Simulation summary

| Compound | Symmetry | System | Theory | Remark | Result |
|---|---|---|---|---|---|
| L10 CuAu | P4/mmm | - | TASK | not checked against measurements; the lattice has imaginary phonons at 295 K in one or more functionals | product ρλ of resistivity and mean free path (constant mean free path, along a) 7.35 ×10⁻¹⁶ Ω m²; product ρλ of resistivity and mean free path (constant mean free path, along c) 9.09 ×10⁻¹⁶ Ω m²; product ρλ of resistivity and mean free path (constant mean free path, averaged over directions) 7.85 ×10⁻¹⁶ Ω m² |
| the gas-phase dissociative electron attachment e⁻ + SnHI3 → SnHI2⁻ + I | - | - | ωB97M-V//ωB97X-D3(BJ) | not checked against measurements | thermochemical threshold energy at 0 K -0.95 eV |
| bare W(110) | - | reaction Hf(NEtMe)4 → Hf(NEtMe)3* + NEtMe* (Hf(NEtMe)4 = tetrakis(ethylmethylamido)hafnium) at a full inhibitor layer of pyridine (bound by pyridine → C5H4N* + ½ H2; 4.7 per nm²), less one molecule per cell,, 1.48 nm² cell, gas at 10 Pa | transition-state theory on optB88-vdW//r2SCAN+rVV10 | not checked against measurements; from a constrained structure, not a true saddle; with estimated vibrations | log10 of the rate constant of the reaction from the adsorbed state in s⁻¹ (250 °C) -27.1 |
| β-Si3N4 | P63/m | Y_Si, q = -1 | r²SCAN | - | Bader charge of Si (mean over 2 atoms 3.3 Å from the defect's centre) 3.09 e; Bader charge of N (one atom 3.4 Å from the defect's centre) -2.31 e |
| gaseous AlPhCl | - | name: chloro(phenyl)aluminium | r2SCAN-D4//ωB97X-D3(BJ) | not checked against measurements | vertical ionization energy 7.73 eV; adiabatic ionization energy 6.90 eV; vertical electron affinity 1.12 eV; adiabatic electron affinity 1.57 eV; anion vertical detachment energy 1.96 eV |
| reaction RuO2I2(g) + e⁻ → RuOI2⁺(g) + O⁻(g) + e⁻ | - | - | B2GP-PLYP-D3(BJ)//ωB97X-D3(BJ) | not checked against measurements | thermochemical threshold energy at 0 K 11.75 eV |
| Cu3Al | Pmmn | V_Cu, Wyckoff multiplicity 2, point symmetry mm2, axes chosen so that b > a | PBEsol + dilute-defect thermodynamics with r2SCAN vibrations | the same calculation in r2SCAN missed its lab check on diffusion in compounds | log10 of the equilibrium concentration per lattice site at 400 °C (stoichiometric crystal) -8.0; log10 of the equilibrium concentration per lattice site at 400 °C (0.2 at.% excess Al) -7.9; log10 of the equilibrium concentration per lattice site at 400 °C (0.2 at.% excess Cu) -8.1 |
| H/Si(001)-(2×1) (fully covered apart from the reacting sites) | - | band of the umbrella of GeH3 bonded to Ge (mixed with the umbrella of GeH3 bonded to Si; one mode per cell) at the reacting site after the step Ge2H6(g) → GeH3* + GeH3* (at neighbouring atoms of two dimers in one row (bare Si and bare Ge)), computational cell 2.4 nm² in area | rev-vdW-DF2 | the product may have lower forms | harmonic wavenumber 736 cm-1 |
| aqueous-phase Si–C scission by F⁻ in the Si(OH)F2-CH2SiH3 cluster model of SiC or SiCO | - | 3 extra explicit H2O, [etchant] = 1 M, associative pathway | PBE0-D3(BJ)/SMD//B3LYP-D4 | this method missed its lab check | Gibbs energy barrier at 25 °C (largest rise from the reactants or any minimum reached first) 138.8 kJ/mol; log10 of the Eyring rate per bond in s⁻¹ (25 °C, 1 mol/L of etchant) -11.5 |
| H migration (outward) at CoSi2(111) (Si termination) | - | the most weakly bound atom of an adsorbed layer of 10.1 H atoms/nm² (5 per cell), with the others left on the surface, from its most stable site 2.58 to 5.16 Å deep to that up to 2.58 Å deep, no tunneling | RPBE + harmonic transition-state theory on rescaled rev-vdW-DF2 geometries and vibrations | not checked against measurements; the thin clean slab is slightly more stable with its upper planes slid | log10 of the rate constant in s⁻¹ (200 °C) 10.4; log10 of the rate constant in s⁻¹ (300 °C) 10.9; log10 of the rate constant in s⁻¹ (400 °C) 11.2 |
| SiClBrI + F⁻ channel of DEA to gaseous SiFClBrI | - | - | PBE0-D3(BJ)//ωB97X-D3(BJ) | not checked against measurements | thermochemical threshold energy at 0 K 2.88 eV |
| TiSi2 | Fddd | off-center P on Ti's site, with a the shortest axis and c the longest | r²SCAN | - | relaxation volume (192-site supercell) 7.7 Å³; distance from the defect atom to the nearest Si atom 2.21 Å; displacement of the P defect atom from the center of its site 0.76 Å; Bader charge of the P defect atom -1.40 e |
| CH3CHCH2 bound to the silicon-terminated (10-11) face of hexagonal-phase MoSi2 | - | - | r2SCAN+rVV10//rev-vdW-DF2 | the same calculation in rev-vdW-DF2 missed its lab check on binding energies | harmonic free energy of adsorption at 10 Pa (200 °C) -0.27 eV; harmonic free energy of adsorption at 10 Pa (300 °C) 0.00 eV; harmonic free energy of adsorption at 10 Pa (400 °C) 0.27 eV |
| gas-phase reaction Zr(nPr)(OMe)3 → Zr(OMe)3 + nPr | - | - | r2SCAN-D4//PBE0-D3(BJ) | not checked against measurements | bond dissociation enthalpy at 298 K 253.7 kJ/mol |
| amorphous InGaZnO4 | - | O atom (bonded to 2 In and 1 Ga; 3.82 Å from the defect) at interstitial H (charge -1; as H on metal; nearest metals In at 1.8 Å, In at 1.8 Å, Ga at 2.7 Å, Ga at 3.1 Å and In at 3.2 Å) | r²SCAN | not checked against measurements; a learned potential made the glass; usually not the lowest form at this charge; without the cell's charged background, about 0.2 eV higher per unit of positive charge; with the core hole its sign may differ | initial-state O 1s binding-energy shift (relative to its element's mean in the defect-free film) -0.61 eV; initial-state O 1s binding-energy shift (relative to the same atom without the defect) 0.04 eV |
| amorphous indium-zinc oxide (1:5 In:Zn) | - | O atom (neighbours Zn at 1.86 Å (which has 3 O), Zn at 1.89 Å (3 O), Zn at 1.94 Å (5 O); 2.99 Å from the defect) at interstitial H (charge -1; as H on metal; nearest metals Zn at 1.6 Å, Zn at 1.9 Å, Zn at 2.4 Å, Zn at 2.4 Å and Zn at 2.9 Å) | LAK ΔSCF on r2SCAN geometries | not checked against measurements; a learned potential made the glass; usually not the lowest form at this charge; without the cell's charged background, about 0.2 eV higher per unit of positive charge | core-level O 1s binding-energy shift (relative to its element's mean in the defect-free film) -0.36 eV |